OH-terminated α-cristobalite SiO₂(101) with 4.9 single Si-OH groups per nm², band of the Si-O stretch of OH bonded to Si (mixed with the motion of the slab's own bonds; bend of OH bonded to Si; the higher in wavenumber of 2 such; one mode per cell) at the reacting site before the step O-MoCl4* + H2O → O-MoCl3(OH)* + HCl (earlier: MoCl5 binds at O-H and loses Cl as HCl), cell covering 1.6 square nanometres by r²SCAN+rVV10 (remark: not checked against measurements) → absolute IR intensity A per cell (E-field perpendicular to the surface) 150 km/mol
Si(001)-(2×1) slab with the remaining surface sites passivated by hydrogen, band of the Ge-Si stretch of SiH3 bonded to Ge (mixed with the motion of the slab's own bonds; one mode per cell) at the reacting site after the step Si2H6(g) → SiH3* + SiH3* (at neighbouring atoms of two dimers in one row (bare Si and bare Ge)), cell covering 2.4 square nanometres by r²SCAN+rVV10 (remark: not checked against measurements; this method's intensities are noisy on Si and Ge, and weak ones by twofold or more; the product may have lower forms; less sure, as it couples to atoms that were held) → absolute IR intensity A per cell (E-field perpendicular to the surface) 0.0 km/mol